According to r2SCAN+U, MnTiF₈ (Imm2) (remark: the magnetic order is undecided) has a net spin moment of 0.00 μB per atom.

At the r²SCAN level, Hf2RuAu2 (I4/mmm) shows a net spin moment of 0.07 μB per atom.

According to r²SCAN, TlRa₂PaO₆ (R-3) has a net spin moment of 0.00 μB per atom.

At the PBE level, HfZrSiO₆ (C2/c) shows a net spin moment of 0.00 μB per atom.

According to r²SCAN, CsC2N3 (Imm2) has a net spin moment of 0.00 μB per atom.

According to r²SCAN, Ce₃Si₄ (Immm) (remark: the magnetic order is undecided) has a net spin moment of 0.27 μB per atom.

According to r2SCAN+D4, demicheleite-(Cl) (BiSCl) (Pnma) has a net spin moment of 0.00 μB per atom.

According to r²SCAN, inverse perovskite LiSrH₃ has a net spin moment of 0.00 μB per atom.

According to optB86b-vdW, 2H-PbI₂ (P-3m1) has a net spin moment of 0.00 μB per atom.

At the r²SCAN level, Gd₄O₄Se₃ (Amm2) shows a net spin moment of 0.00 μB per atom.

At the r²SCAN level, LiCuFe₂Te₂S₂ (P222₁) shows a net spin moment of 0.00 μB per atom.

At the r²SCAN level, CuCdO₂ (P2₁/m) shows a net spin moment of 0.00 μB per atom.

According to r2SCAN+rVV10, IrTe2I (Iba2) has a net spin moment of 0.00 μB per atom.

According to r²SCAN, TlPuO3 (P4/mbm) has a net spin moment of 0.60 μB per atom.

At the r2SCAN+rVV10 level, Li2PtSb2 (I41/amd) shows a net spin moment of 0.00 μB per atom.

At the r2SCAN+U level, RbFe(SeO₃)(SeO₄) (R-3m) shows a net spin moment of 0.00 μB per atom.

According to r²SCAN, Ag₂PdCl₆ (P312) has a net spin moment of 0.00 μB per atom.

According to r2SCANh, NaSrTaS₄ (I-4) has a net spin moment of 0.00 μB per atom.

At the r²SCAN level, YAsS (P4/nmm) shows a net spin moment of 0.00 μB per atom.

At the PBE level, NbB (Pnma) shows a net spin moment of 0.00 μB per atom.

At the r²SCAN level, CsFeTiO₄ (Cc) shows a net spin moment of 0.00 μB per atom.

At the r²SCAN level, NbTc2Al (Fm-3m) shows a net spin moment of 0.00 μB per atom.

According to HSE06, Tl₂AgAlF₆ (Fm-3m) has a net spin moment of 0.00 μB per atom.

According to PBE, ScNiAlSi (Cmc2₁) has a net spin moment of 0.00 μB per atom.

At the PBE level, Pb₃SI₃Br (P2₁/m) shows a net spin moment of 0.00 μB per atom.

At the r²SCAN level, GdPtGa (P-62m) shows a net spin moment of 2.47 μB per atom.

At the r²SCAN level, Zn3SeO6 (R3) shows a net spin moment of 0.00 μB per atom.

According to r²SCAN, UO3 (Pmmm) has a net spin moment of 0.00 μB per atom.

At the r2SCANh level, LiScPb (F-43m) shows a net spin moment of 0.00 μB per atom.

At the r²SCAN level, Ca₆Cu₂Sn₇ (C2/m) shows a net spin moment of 0.00 μB per atom.

At the r2SCAN+rVV10 level, TlAgSnTe₄ (I-4) shows a net spin moment of 0.00 μB per atom.

According to r²SCAN, BaAu₂Ge₂ (I4/mmm) has a net spin moment of 0.00 μB per atom.